Simulation summary

zinc-blende InAs (space group F-43m), interstitial Mg, charge +2, no free-carrier scattering, 1e20 defects/cm³ | PBEsol (partly with r2SCAN force constants) + T-matrix and Boltzmann transport (remark: the same calculation in r2SCAN missed its lab check on dopants that give free carriers; the defect's scattering is probably a little low; the host's gap nearly or wholly closes in this functional) | reduction of the lattice thermal conductivity at 300 K 30 % | added thermal resistivity at 300 K 21 m K/kW
gallium antimonide, H in an interstitial position, 1E20 defects/cc, defect charge -1, free-carrier scattering off | PBEsol (partly with r2SCAN force constants) + T-matrix and Boltzmann transport (remark: the same calculation in r2SCAN missed its lab check on dopants that give free carriers; the defect's scattering is probably a little low; from a small supercell, whose images affect the defect strongly; the host's gap nearly or wholly closes in this functional) | reduction of the lattice thermal conductivity at 300 K 50 % | added thermal resistivity at 300 K 34 m K/kW
gallium nitride, Si-for-N substitution, charge q = 0, spin moment 1 μ<sub>B</sub>, n<sub>def</sub> = 1×10²⁰ cm⁻³, orientationally averaged | PBEsol (partly with r2SCAN force constants) + T-matrix and Boltzmann transport (remark: the same calculation in r2SCAN missed its lab check; leaves out scattering by the defect's spin or reorientation; the change in the bonds probably reaches beyond the atoms calculated; from a small supercell, whose images affect the defect strongly) | reduction of the lattice thermal conductivity at 300 K 66 % | added thermal resistivity at 300 K 8.7 m K/kW
monoclinic zirconia (space group P2<sub>1</sub>/c), C-for-O substitution, threefold-coordinated O site, -2 charge state, free-carrier scattering neglected, defect concentration 1×10²⁰ cm⁻³, directionally averaged | HSE06 (partly with r2SCAN force constants) + T-matrix and Boltzmann transport (remark: the same calculation in r2SCAN missed its lab check on dopants that give free carriers; the defect's scattering is probably a little low; the host's anharmonic force constants fit less well than usual) | reduction of the lattice thermal conductivity at 300 K 14 % | added thermal resistivity at 300 K 15 m K/kW
carbon (space group Fd-3m), Mg in an interstitial position, 1E20 defects/cc, defect charge -2, free-carrier scattering off | HSE06 (partly with r2SCAN force constants) + T-matrix and Boltzmann transport (remark: the same calculation in r2SCAN missed its lab check on dopants that give free carriers; from a small supercell, whose images affect the defect strongly) | reduction of the lattice thermal conductivity at 300 K 81 % | added thermal resistivity at 300 K 1.6 m K/kW
4H-silicon carbide, Sc-for-C substitution, Sc_C(h) in 4H, charge state +3, 2 unpaired e⁻, off-center, interstitial–vacancy-pair-like, phonon scattering by free carriers omitted, N = 1×10^20 cm^-3, orientationally averaged | HSE06 (partly with r2SCAN force constants) + T-matrix and Boltzmann transport (remark: the same calculation in r2SCAN missed its lab check on dopants that give free carriers; the defect's scattering is probably a little low; leaves out scattering by the defect's spin or reorientation; from a small supercell, whose images affect the defect strongly) | reduction of the lattice thermal conductivity at 300 K 69 % | added thermal resistivity at 300 K 4.6 m K/kW
boron nitride (space group F-43m), Fe in an interstitial position, q = +1, 1 unpaired spin, defect density 1e20 cm⁻³, without phonon-carrier scattering | r2SCAN + T-matrix and Boltzmann transport (remark: this method missed its lab check on dopants that give free carriers; the defect's scattering is probably a little low; leaves out scattering by the defect's spin or reorientation; rough, as an atom is too loosely held to be harmonic) | reduction of the lattice thermal conductivity at 300 K 82 % | added thermal resistivity at 300 K 5.6 m K/kW